Simulation summary

We ran PET-MAD-S 1.6 (machine-learned potential) on trigonal BeZn5Se6 (beryllium zinc selenide) (P3m1, No. 156) (remark: without LO-TO splitting) and found that its ω_max(Γ) is 523 cm⁻¹.
When monoclinic Ta3Al2Si4 (tantalum aluminum silicide) (C2, No. 5) is calculated with r2SCAN, the electron-phonon coupling constant λ is 0.156 and the electron mean free path λ (300 K) is 24.27 nm.
When Pb2MgSnSe4 (P2/m) (+1.5% uniaxial strain along [010]) is calculated with HISS, the calculated energy gap is 0.27 eV.
We ran r2SCAN on orthorhombic LuO2 (lutetium oxide) (Immm, No. 71) and found that its V/N is 12.7 Å3/atom.
When triclinic P4SeS (P-1, No. 2) is calculated with r2SCAN+D4+SOC (remark: doubtful: it includes the strain energy of another functional's geometry), the E_f is -0.03 eV per atom.
We ran r2SCAN on tetragonal Ru-In compound RuIn3 (P4_2/mnm, No. 136) (biaxial ε_∥ = -1.2%, (110) plane) and found that its V/N is 22.1 Å3/atom.
When orthorhombic AlInPAs (Pmm2, No. 25) (+0.75% [001] uniaxial strain) is calculated with GW (G0W0 from HSE06), the calculated smallest valence-to-conduction band gap at the same k-point is 1.877 eV.
When L12 PtNi3 (Pm-3m) (+1.5% biaxial strain in the (001) plane) is calculated with HSE06, the min. optical phonon freq. at Γ (imag. as negative) is 139.8 cm⁻¹.
We ran rev-vdW-DF2 on monoclinic AlScPAs (Cc, No. 9) and found that its calculated energy gap is 1.33 eV.
We ran OFR2 on trigonal CdZn2S3 (cadmium zinc sulfide) (P31m, No. 157) and found that its calculated smallest valence-to-conduction band gap at the same k-point is 1.728 eV.
We ran PET-OMat-S (machine-learned potential) on tetragonal Sr4Ag2N (strontium silver nitride) (I4/mmm, No. 139) and found that its C44 is 4.76 GPa, its isotropic Poisson ratio (VRH) is 0.333, its longitudinal wave speed c_L in a polycrystal is 3.141 km s⁻¹, its isotropic aggregate V_S is 1.573 km s⁻¹ and its Debye temperature from elastic wave velocities is 166.3 K.
We ran MACE-MPA-0 (machine-learned potential) on YAg2GaSi (Cmcm) and found that its isotropic aggregate V_S is 2.328 km s⁻¹ and its Debye temperature from elastic wave velocities is 288.2 K.
We ran r2SCAN+SOC on rhombohedral In2GaAl2N5 (indium gallium aluminum nitride) (R3m, No. 160) and found that its average electron effective mass is 0.16 m₀.
We ran r2SCAN on monoclinic Ag2Y2TeSSe2 (Cm, No. 8) and found that its density ρ is 5.862 g/cm³, its avg. NN distance r_NN is 2.716 angstrom, its a-axis length is 9.748 angstrom, its lattice parameter b is 9.565 angstrom, its c-axis lattice parameter is 4.322 angstrom and its ∠(a, c) of the conventional cell is 91.61 degrees.
We ran PBEsol+D3(BJ) on tetragonal NaBeAs (sodium beryllium arsenide) (P4/nmm, No. 129) and found that its reciprocal of the direction-averaged inverse hole effective mass is 0.275 m₀, its modulus of rigidity (Hill average) is 37.17 GPa, its VRH Young's modulus is 91.44 GPa, its total energy with respect to the P63/mmc structure is -33.90 meV atom⁻¹ and its isotropic Poisson ratio (VRH) is 0.230.
We ran PET-OMat-S (machine-learned potential) on tetragonal Au3GaSb2 (gold gallium antimonide) (I4/mmm, No. 139) (remark: without LO-TO splitting) and found that its ω_max(Γ) is 151 cm⁻¹.
When Cd4BeTe5 (R3m) (-1% uniaxial strain along [0001]) is calculated with PBEsol (remark: without LO-TO splitting), the ω_max(Γ) is 466 cm⁻¹.
We ran HSEsol on orthorhombic NbHfTaC3 (niobium hafnium tantalum carbide) (Imm2, No. 44) (lattice fixed to that of VHfTaC3) and found that its DOS within ~0.2 eV of E_F is 0.224 states/eV per atom.
We ran HSE06 on rhombohedral AlGa3N2Sb2 (R3m, No. 160) and found that its DOS within ~0.2 eV of E_F is 0.257 states/eV per atom.
When tetragonal SrMnCoP2 (strontium manganese cobalt phosphide) (I-4m2, No. 119) (lattice fixed to that of SrMnIrP2) is calculated with LDA, the DOS within ~0.2 eV of E_F is 0.485 states/eV per atom.
When rhombohedral Sc5InYN7 (scandium indium yttrium nitride) (R3m, No. 160) is calculated with r2SCAN+D3(BJ), the calculated energy gap is 0.65 eV.
When monoclinic Ag4InSn3Sb4 (silver indium tin antimonide) (Pm, No. 6) is calculated with PBEsol, the density ρ is 8.321 g/cm³, the avg. NN distance r_NN is 2.937 angstrom, the ∠(a, c) of the conventional cell is 90.01 degrees, the mean bond length at the In site for 15-fold coordination is 3.403 angstrom and the mean bond length at the Sn site for 15-fold coordination is 3.408 angstrom.
When orthorhombic SnGe5Si2 (Cmm2, No. 35) is calculated with PET-OMAD-S (machine-learned potential), the min. optical phonon freq. at Γ (imag. as negative) is 62.52 cm⁻¹.
We ran LDA on monoclinic Ga5N2AsSb2 (Cm, No. 8) and found that its DOS within ~0.2 eV of E_F is 0.086 states/eV per atom.